We ran HSE06 on LiBC (P63/mmc, No. 194) and found that its magnetic moment is 0.00 μ_B/atom.